## MgRh2Zn3Si2 (P3m1)
r2SCAN results
average volume per atom: 15 Å³ per atom